zinc indium gallium oxide ZnInGaO₄ (#160), N on the O site (N(O)), ordered structure, O site coordinated by 3 Ga and 1 Zn, neutral charge state, 1 unpaired electron by r²SCAN + T-matrix (remark: not checked against measurements; leaves out scattering by the defect's spin or reorientation; the real, disordered material conducts heat much less well) => lowest phonon scattering resonance frequency (sharp or broad) from phase-shift analysis 3.0 THz
C (#227), substitutional Ni dopant (Ni(C)), q = -1, spin state 2S = 3 by PBEsol (partly with r²SCAN force constants) + T-matrix (remark: not checked against measurements; leaves out scattering by the defect's spin or reorientation; from a small supercell, whose images affect the defect strongly) => lowest phonon scattering resonance frequency (sharp or broad) from phase-shift analysis 7.8 THz
m-HfO₂, Mn on the Hf site (Mn(Hf)), q = -2, spin state 2S = 5 by PBEsol (partly with r²SCAN force constants) + T-matrix (remark: not checked against measurements; the defect's scattering is probably a little low; a charged defect's resonance can depend on the cell's size; leaves out scattering by the defect's spin or reorientation; the host's anharmonic force constants fit less well than usual) => lowest phonon scattering resonance frequency (sharp or broad) from phase-shift analysis 7.3 THz
4H-SiC (#186), Zn on the Si site (Zn(Si)), 4H crystal, h site of the Si sublattice, uncharged defect, spin 2S = 2 by r²SCAN + T-matrix (remark: not checked against measurements; leaves out scattering by the defect's spin or reorientation; rough, as its electronic state depends on the k-points) => lowest phonon scattering resonance frequency (sharp or broad) from phase-shift analysis 4.8 THz
bromellite (BeO), La on the Be site (La(Be)), in the q = +1 charge state by r²SCAN + T-matrix (remark: not checked against measurements; the defect's scattering is probably a little low; a charged defect's resonance can depend on the cell's size) => lowest phonon scattering resonance frequency (sharp or broad) from phase-shift analysis 2.7 THz
c-BN, Mg on the B site (Mg(B)), q = +1, spin state 2S = 2 by PBEsol (partly with r²SCAN force constants) + T-matrix (remark: not checked against measurements; the defect's scattering is probably a little low; a charged defect's resonance can depend on the cell's size; leaves out scattering by the defect's spin or reorientation; rough, as its spin state depends on the k-points) => lowest phonon scattering resonance frequency (sharp or broad) from phase-shift analysis 8.6 THz
β-Si₃N₄ (#176), nitrogen vacancies, site: N, Wyckoff 2c (3-fold axis), charge state: +1 by PBEsol (partly with r²SCAN force constants) + T-matrix (remark: not checked against measurements; the defect's scattering is probably a little low; a charged defect's resonance can depend on the cell's size; this method makes the pure crystal's conductivity far too high; a lower structure may have been missed; this charge state may not be the stable one) => lowest phonon scattering resonance frequency (sharp or broad) from phase-shift analysis 4.3 THz
cubic InP (#216), C on the In site (C(In)), in the q = +1 charge state by r²SCAN + T-matrix (remark: not checked against measurements; the defect's scattering is probably a little low; a charged defect's resonance can depend on the cell's size) => lowest phonon scattering resonance frequency (sharp or broad) from phase-shift analysis 3.1 THz
w-AlN, Re on the Al site (Re(Al)), q = +2, spin state 2S = 2 by PBEsol (partly with r²SCAN force constants) + T-matrix (remark: not checked against measurements; the defect's scattering is probably a little low; a charged defect's resonance can depend on the cell's size; leaves out scattering by the defect's spin or reorientation) => lowest phonon scattering resonance frequency (sharp or broad) from phase-shift analysis 2.2 THz
bixbyite In2O3 (Ia-3), Sb on In's site, S6-symmetric In site, charge +2 by PBEsol (partly with r²SCAN force constants) + T-matrix (remark: not checked against measurements; the defect's scattering is probably a little low; a charged defect's resonance can depend on the cell's size) => lowest phonon scattering resonance frequency (sharp or broad) from phase-shift analysis 3.6 THz
rock-salt MgO, Mn on the Mg site (Mn(Mg)), q = +2, spin state 2S = 3 by PBEsol (partly with r²SCAN force constants) + T-matrix (remark: not checked against measurements; the defect's scattering is probably a little low; a charged defect's resonance can depend on the cell's size; leaves out scattering by the defect's spin or reorientation) => lowest phonon scattering resonance frequency (sharp or broad) from phase-shift analysis 11 THz
diamond cubic Si, substitutional N dopant (N(Si)), q = 0, 1 unpaired e⁻, off-site N by r²SCAN + T-matrix (remark: not checked against measurements; leaves out scattering by the defect's spin or reorientation) => lowest phonon scattering resonance frequency (sharp or broad) from phase-shift analysis 7.0 THz
zinc-blende BAs, Y on the B site (Y(B)), charge-neutral defect, Y relaxed from the lattice site to an interstitial-like position next to a vacancy by PBEsol (partly with r²SCAN force constants) + T-matrix (remark: not checked against measurements; from a small supercell, whose images affect the defect strongly) => lowest phonon scattering resonance frequency (sharp or broad) from phase-shift analysis 2.5 THz